First-principles data

Within r2SCAN, Ta2Pt [I4/mcm] is found to have an a-axis length of 6.390 Å, a c lattice constant of 5.161 Å, a mass density of 17.55 g/cc, a ⟨d_NN⟩ of 2.688 Å and an average bond length from Pt to its 10 closest atoms of 2.709 Å.
Within PBEsol, CaMg8Pd4 [C2/m, #12] is found to have an a-axis length of 10.91 Å, a lattice parameter b of 9.343 Å and a c lattice constant of 5.631 Å.
Within HSE06, Ba2Cu2O3 [P-1] is found to have an a-axis length of 4.067 Å, a lattice parameter b of 5.676 Å, a c lattice constant of 6.952 Å, a mass density of 5.002 g/cc, a ⟨d_NN⟩ of 2.000 Å and an average bond length from Ba to its 3 closest atoms of 2.567 Å.
Within r2SCAN, Ba3AlO [Pm-3m, #221] is found to have an a-axis length of 5.471 Å, a mass density of 4.614 g/cc, a ⟨d_NN⟩ of 2.962 Å and an average bond length from Ba to its 2 closest atoms of 2.735 Å.
Within r2SCAN, bromine substituting for oxygen in spinel nickel germanate (substituted fraction x = 1/16) is found to have an a-axis length of 8.376 Å, an average distance from the dopant site to its nearest neighbor of 2.371 Å and a relative variation of the volume per atom of 5.704 %.
Within r2SCAN+D3(BJ), VPt3Se5Te3 [P3m1, #156] is found to have an a-axis length of 3.814 Å and a c lattice constant of 21.21 Å.
Hf4NiGe4 [C2/m, #12] was studied in r2SCAN, where its a-axis length equals 9.870 Å, its lattice parameter b equals 3.750 Å and its c lattice constant equals 8.853 Å.
Copper substituting for nickel (site 3 of 3) in Pt4PdNi3Ge8 [Cm, #8] (substituted fraction x = 1/6) was studied in r2SCAN, where its a-axis length equals 11.18 Å, its lattice parameter b equals 7.235 Å, its c lattice constant equals 6.072 Å, its average distance from the dopant site to its 6 nearest neighbors equals 2.515 Å and its relative variation of the volume per atom equals 0.764 %.
Zinc substituting for scandium in rock-salt scandium monoselenide [Fm-3m, #225] (substituted fraction x = 1/16) was studied in r2SCAN, where its a-axis length equals 5.474 Å, its average distance from the dopant site to its 6 nearest neighbors equals 2.696 Å and its relative variation of the volume per atom equals 0.235 %.
Within r2SCAN+rVV10, Ge2Te3 [R-3m, #166] is found to have an a-axis length of 3.992 Å, a mass density of 6.405 g/cc and a ⟨d_NN⟩ of 2.825 Å.
Within r2SCAN, gallium substituting for zinc (12-fold site) in C14 TiZn2 [P63/mmc, #194] (substituted fraction x = 1/24) is found to have an a-axis length of 5.024 Å, a c lattice constant of 8.102 Å, an average distance from the dopant site to its 12 nearest neighbors of 2.728 Å and a relative variation of the volume per atom of 0.117 %.
CoPtPdNi [I-4m2, #119] was studied in PBEsol, where its a-axis length equals 3.761 Å and its c lattice constant equals 7.220 Å.